{"compound": "Rh2ZnSi", "space_group": "Fm-3m", "method": "r²SCAN", "magnetic moment [μB per atom]": 0.00}
{"compound": "Mn5Si3-type Y5Si3", "method": "r²SCAN", "magnetic moment [μB per atom]": 0.00}
{"compound": "Fe4Co5", "space_group": "#139", "method": "r²SCAN", "magnetic moment [μB per atom]": 2.32}
{"compound": "ZrRuGe", "space_group": "#46", "method": "r²SCAN", "magnetic moment [μB per atom]": 0.00}
{"compound": "W2N3", "space_group": "C2/m", "method": "r²SCAN", "magnetic moment [μB per atom]": 0.00}
{"compound": "V5Se4", "space_group": "#12", "method": "r²SCAN", "magnetic moment [μB per atom]": 0.00}
{"compound": "chalcopyrite ZnGeP2", "space_group": "I-42d", "method": "r²SCAN", "magnetic moment [μB per atom]": 0.00}
{"compound": "YMnSi", "space_group": "P4/nmm", "method": "r²SCAN", "magnetic moment [μB per atom]": 0.00}